First-principles data

crystal; system; method; remark; Fermi contact term for ⁶⁹Ga [MHz]; b(⁶⁹Ga) (axial hf term, A∥ = a + 2b) [MHz]
α-GaN; fluorine-vacancy pair (F_N–V_Ga), charge +1, spin 1, about Cs symmetry, nucleus: Ga with 4 N at 1.88 to 1.99 Å, 3.29 Å from the atom with the most spin, mean of 2 alike; DD-PBE0 on HSE06 geometries; "the ground state is unsure; the isotropic part lacks core polarization"; -12.2; 0.37